Simulation summary

r2SCAN meta-GGA gives ZnAl5 (Cm) a reflectance at 450 nm of 94 %, a reflectance at 550 nm of 93 %, a reflectance at 633 nm of 93 % and a reflectance at 650 nm of 93 %.
r2SCAN meta-GGA gives Hf3ZrPt12 (P4/mmm) a reflectance at 450 nm of 58 %, a reflectance at 550 nm of 53 %, a reflectance at 633 nm of 62 % and a reflectance at 650 nm of 63 %.